BaCu2P4 (Fddd), (010) surface, 12.6 Å film by HSE -> density of states within about 0.2 eV of the Fermi energy 0.045 states/eV per atom
zirconium tungsten carbide (Zr₂W₂C₃) (R3̄m, rhombohedral), (112̄0)-oriented surface, d_slab = 4.7 Å by HSE12s -> density of states within about 0.2 eV of the Fermi energy 0.319 states/eV per atom
Mg-In compound Mg₅In (R32, rhombohedral), (101̄0)-oriented surface, d_slab = 6.3 Å by WC (remark: doubtful) -> density of states within about 0.2 eV of the Fermi energy 0.494 states/eV per atom
PtAuAg2 (C2/m) by r2SCAN+SOC -> density of states within about 0.2 eV of the Fermi energy 0.384 states/eV per atom, avg. Fermi velocity v_F 7.570 10⁵ m/s
Co-Ni compound CoNi (R3̄m, rhombohedral), (0001)-oriented surface, d_slab = 8.0 Å by vdW-DF-C09 -> density of states within about 0.2 eV of the Fermi energy 1.397 states/eV per atom, spin polarisation in the vicinity of the Fermi level -76.43 %, largest on-site spin moment 1.609 μB
Ti-Rh-Ga compound TiRh₅Ga₄ (P4/mmm, tetragonal), (110)-oriented surface, d_slab = 6.2 Å by HSE12s -> density of states within about 0.2 eV of the Fermi energy 0.408 states/eV per atom
Ta-Nb-Ru compound Ta₂NbRu (Fm3̄m, cubic), (110)-oriented surface, d_slab = 6.8 Å by HSE -> density of states within about 0.2 eV of the Fermi energy 0.695 states/eV per atom
Ir-Sn compound IrSn₂, thin (311)-oriented layer, ca. 8 Å thick, outermost tin exchanged for germanium by GGA-PBEsol -> density of states within about 0.2 eV of the Fermi energy 0.609 states/eV per atom
ordered Hf₀.₂Zr₀.₈C(110) surface (I4/mmm, tetragonal), d_slab = 7.0 Å by GGA-PBEsol -> density of states within about 0.2 eV of the Fermi energy 0.193 states/eV per atom
Co-Cu-Sn compound CoCuSn₆ (R3̄, rhombohedral), (101̄0)-oriented surface, d_slab = 8.8 Å by GGA-PBEsol -> density of states within about 0.2 eV of the Fermi energy 0.525 states/eV per atom
Fe-Zn-Ga compound Fe₄ZnGa (C2/m, monoclinic), (110)-oriented surface, d_slab = 3.5 Å by BEEF-vdW -> density of states within about 0.2 eV of the Fermi energy 1.089 states/eV per atom, spin polarisation in the vicinity of the Fermi level -62.14 %, largest on-site spin moment 2.656 μB
Mn-Co-Sn compound MnCoSn₄, thin (100)-oriented layer, ca. 10 Å thick, outermost tin exchanged for indium by r²SCAN -> density of states within about 0.2 eV of the Fermi energy 0.473 states/eV per atom, spin polarisation in the vicinity of the Fermi level -26.16 %, largest on-site spin moment 4.129 μB
In-Au-Ni-Sn compound InAuNiSn (C2/m, monoclinic), (010)-oriented surface, d_slab = 8.3 Å by vdW-DF-cx -> density of states within about 0.2 eV of the Fermi energy 0.582 states/eV per atom
CaMgCu (P4/nmm), (100) surface, 8.5 Å film by SG4 -> density of states within about 0.2 eV of the Fermi energy 0.574 states/eV per atom
Ti-V compound TiV₅ (Cmmm, orthorhombic), (100)-oriented surface, d_slab = 4.3 Å by r2SCAN+D3(BJ)-ATM -> density of states within about 0.2 eV of the Fermi energy 1.086 states/eV per atom
Rh-Cu compound RhCu₅ (C2/m, monoclinic) by LDA -> density of states within about 0.2 eV of the Fermi energy 0.472 states/eV per atom
cobalt nickel silicide (CoNiSi) (Pnma, orthorhombic), (110)-oriented surface, d_slab = 4.4 Å by vdW-DF-cx -> density of states within about 0.2 eV of the Fermi energy 1.058 states/eV per atom, spin polarisation in the vicinity of the Fermi level -39.11 %, largest on-site spin moment 1.143 μB
Mo-Co-Al compound MoCo₃Al₂ (P4/mmm, tetragonal), (110)-oriented surface, d_slab = 9.7 Å by r2SCAN-L -> density of states within about 0.2 eV of the Fermi energy 0.748 states/eV per atom
Au-Ag-In compound AuAg₂In (I4̄m2, tetragonal), (100)-oriented surface, d_slab = 4.2 Å by HISS (remark: doubtful) -> density of states within about 0.2 eV of the Fermi energy 0.254 states/eV per atom
CoPtNi2 (I4/mmm) by PBEsol+SOC -> density of states within about 0.2 eV of the Fermi energy 1.352 states/eV per atom, largest on-site spin moment 1.740 μB, largest single-atom μ_orb (magnitude) 0.085 μB
Mg-Pd-Ag compound MgPd₅Ag₄ (P4/mmm, tetragonal), (101)-oriented surface, d_slab = 12.3 Å by GGA-PBEsol -> density of states within about 0.2 eV of the Fermi energy 0.384 states/eV per atom
Cu-In compound CuIn₃ (P2₁/m, monoclinic), (010)-oriented surface, d_slab = 15.8 Å by BEEF-vdW -> density of states within about 0.2 eV of the Fermi energy 0.415 states/eV per atom
Ti-Nb-Mo compound TiNbMo (P3m1, trigonal), (112̄0)-oriented surface, d_slab = 11.2 Å by optB88-vdW -> density of states within about 0.2 eV of the Fermi energy 1.222 states/eV per atom
Mn-Au-Ag compound MnAu₂Ag (I4̄m2, tetragonal), (100)-oriented surface, d_slab = 8.0 Å by LDA (remark: doubtful) -> density of states within about 0.2 eV of the Fermi energy 0.558 states/eV per atom, spin polarisation in the vicinity of the Fermi level -28.44 %